Simulation summary

[HSE] Si_Te defect in a free-standing 2H-MoTe2 monolayer (remark: such values missed their lab check): transition level above valence band (0/-1) = 1.35 eV, transition level below conduction band (0/-1) = 0.22 eV, transition level relative to the vacuum level (0/-1) = -3.87 eV
[transition-state theory on r2SCAN+rVV10] clean AlAs(110), reaction Mg (adatom) + Al (top layer) → Mg (top layer) + Al (adatom) (an adatom's exchange into the top layer), 1.36 nm² cell (remark: not checked against measurements; its electronic state is in doubt): log10 of the rate constant of crossing the barrier in s⁻¹ (400 °C) = -0.6, log10 of the rate constant of crossing the barrier in s⁻¹ (550 °C) = 1.9, log10 of the rate constant of crossing the barrier in s⁻¹ (700 °C) = 3.5
[RPBE//rev-vdW-DF2] the reaction chain-C6* → CCCC* + C2* on Al/Co-terminated CoAl(110), chain-C6: a chain of bare carbon atoms (remark: the barrier may be too low, as DFT didn't follow the whole path): activation barrier from the adsorbed reactant = 1.66 eV
[GGA-PBEsol] perovskite SrTiO3, (111) film at -1% biaxial strain, space group P1, pseudocubic axes a ≤ b ≤ c (remark: the same calculation in r2SCAN+rVV10 missed its lab check; functionals disagree on whether it's polar; the soft mode is very sensitive to the pseudopotentials; the cell is polar, so this may be a frozen ferroelectric's response; its symmetry isn't settled; r2SCAN+rVV10 missed a lab check of how strain shifts anatase's soft mode; omits the quantum motion that keeps real SrTiO3 non-polar): soft-mode frequency along a = 69 cm-1, soft-mode frequency along b = 69 cm-1, soft-mode frequency along c = 46 cm-1, soft-mode share of the ionic permittivity along a = 0.45, soft-mode share of the ionic permittivity along b = 0.48, soft-mode share of the ionic permittivity along c = 0.66
[transition-state theory on rev-vdW-DF2//r2SCAN+rVV10] bare ruthenium(0001), reaction [S]* + Ru(tmm)(CO)3 → [S]Ru(tmm)(CO)2* + CO (Ru(tmm)(CO)3 = tricarbonyl(trimethylenemethane)ruthenium) at a full inhibitor layer of benzenethiol (bound by PhSH → C6H5* + S* + ½ H2; 1.9 per nm²), in-plane cell area 1.57 nm², pressure of the gas 10 Pa (remark: not checked against measurements; an unconfirmed saddle; with estimated vibrations): log10 of the rate constant of the reaction from the adsorbed state in s⁻¹ (250 °C) = -1.5
[optB88-vdW//rev-vdW-DF2] SiCl2N(CH3)2* dissociation into N(CH3)2* + SiCl2* on the silicon-terminated (210) surface of TiSi (b < c < a setting) (remark: the same calculation in rev-vdW-DF2 missed its lab check): activation barrier from the adsorbed reactant = 0.71 eV
[r2SCAN on HSE06 geometries] monoclinic HfO2 (space group P21/c), Ni on Hf's site, charge -2, spin 1, about C1 symmetry, nucleus: O with 3 Hf at 2.10 to 2.19 Å and 1 Ni at 2.20 Å, 2.2 Å from the atom with the most spin: quadrupole coupling eQVzz/h of ¹⁷O = -1.28 MHz, net spin on the atom (in its Voronoi cell) = 0.033 electrons
[transition-state theory on optB88-vdW//r2SCAN+rVV10 (no better than guessing on published processes)] bare Mo(110) versus amorphous Al2O3 with 7.2 OH per nm², initial uptake of trimethylgallium after the inhibitor aniline (100 Pa; a full layer wherever it stays), precursor at 10 Pa (remark: r2SCAN+rVV10 missed its lab check on sticking probabilities; first steps on ideal surfaces, not a film's selectivity; one patch of a glass that a learned potential made; the slab has a lower form; this approach missed its lab check on selectivity): log10 of the uptake rate on Mo(110) over that on Al2O3 (150 °C) = -15.2